Computed values

Q: What does r²SCAN molecular dynamics give for the recoil ejection of Br from the surface of H/Si(100)-(2×1) (1 H per dimer atom, then H → Br at 6.8 nm⁻²) (outward normal impulse on an outermost bromine atom bound to 1 surface silicon atom, 1.18 nm² simulation cell at 0 K) (remark: this method missed its lab check on differences between elements' cohesive energies)?
A: The threshold recoil energy is 4.76 eV and the ratio of the threshold recoil energy to the frozen-atom removal energy is 1.35.